Q: What does ωB97M-V//ωB97X-D3(BJ) give for loss of Cl⁻ from gaseous ZrCl3(NH2)⁻ to give ZrCl2(NH2) (remark: not checked against measurements)?
A: The energy of dissociation at 0 K is 2.46 eV.

Q: What does ωB97M-V//ωB97X-D3(BJ) give for the gas-phase dissociation SnH(OMe)⁻ → SnH + OCH3⁻ (remark: not checked against measurements)?
A: The energy of dissociation at 0 K is 2.64 eV.

Task: estimate the ωB97M-V//ωB97X-D3(BJ) result for the gas-phase fragmentation [GeCl2(PH3)]⁺ → [GeCl2]⁺ + PH3 (remark: not checked against measurements).
Answer: energy of dissociation at 0 K 1.81 eV

Task: estimate the ωB97M-V//ωB97X-D3(BJ) result for the gas-phase dissociation Ir(EtCp)⁻ → Ir + EtCp⁻ (remark: not checked against measurements; includes a large, rough spin-orbit shift).
Answer: energy of dissociation at 0 K 2.30 eV

Task: estimate the ωB97M-V//ωB97X-D3(BJ) result for the gas-phase dissociation RuOBr3⁺ → RuOBr2⁺ + Br (remark: not checked against measurements).
Answer: energy of dissociation at 0 K 1.74 eV

Q: What does ωB97M-V//ωB97X-D3(BJ) give for the gas-phase dissociation Ir(hfac)(cod)⁻ → Ir(cod) + hfac⁻ (cod: 1,5-cyclooctadiene, hfac: hexafluoroacetylacetonato) (remark: not checked against measurements)?
A: The energy of dissociation at 0 K is 3.19 eV.

Q: What does ωB97M-V//ωB97X-D3(BJ) give for the gas-phase dissociation Ti(C5Me5)(OMe)⁻ → Ti(C5Me5) + OCH3⁻ (remark: not checked against measurements; a ground state's spin is unsure; more diffuse functions might bind the anion more)?
A: The energy of dissociation at 0 K is 3.65 eV.

Task: estimate the ωB97M-V//ωB97X-D3(BJ) result for the reaction MnO(OH)2⁺(g) → Mn(OH)2(g) + O⁺(g) (remark: not checked against measurements; the double hybrid and the other functionals disagree; a ground state's spin is unsure; spin-contaminated).
Answer: energy of dissociation at 0 K 6.67 eV

Q: What does ωB97M-V//ωB97X-D3(BJ) give for the gas-phase dissociation InHMe⁺ → InMe⁺ + H (remark: not checked against measurements)?
A: The energy of dissociation at 0 K is 2.61 eV.

Q: What does ωB97M-V//ωB97X-D3(BJ) give for the gas-phase dissociation SiHEt3⁺ → SiEt3 + H⁺ (remark: not checked against measurements)?
A: The energy of dissociation at 0 K is 8.59 eV.

Task: estimate the ωB97M-V//ωB97X-D3(BJ) result for the gas-phase dissociation SiMeCl3⁻ → SiMeCl2 + Cl⁻ (remark: not checked against measurements).
Answer: energy of dissociation at 0 K 1.52 eV

Task: estimate the ωB97M-V//ωB97X-D3(BJ) result for the gas-phase dissociation Hf(NEtMe)3⁻ → Hf(NEtMe)2⁻ + NEtMe (remark: not checked against measurements; more diffuse functions might bind the anion more).
Answer: energy of dissociation at 0 K 3.82 eV

Task: estimate the ωB97M-V//ωB97X-D3(BJ) result for the gas-phase dissociation Zr(MeCp)2Me(OMe)⁺ → Zr(MeCp)2Me + OCH3⁺ (rearranged) (remark: not checked against measurements).
Answer: energy of dissociation at 0 K 4.11 eV

Q: What does ωB97M-V//ωB97X-D3(BJ) give for the neutral loss of H from rearranged gaseous InH(OH)2⁺ yielding the fragment ion In(OH)2⁺ (remark: not checked against measurements)?
A: The energy of dissociation at 0 K is 3.16 eV.

Task: estimate the ωB97M-V//ωB97X-D3(BJ) result for the gas-phase dissociation SbH2(vinyl)⁺ (rearranged) → SbH2 + C2H3⁺ (remark: not checked against measurements).
Answer: energy of dissociation at 0 K 3.70 eV

Task: estimate the ωB97M-V//ωB97X-D3(BJ) result for the gas-phase dissociation RhMeCl⁻ → RhMe⁻ + Cl (remark: not checked against measurements).
Answer: energy of dissociation at 0 K 4.69 eV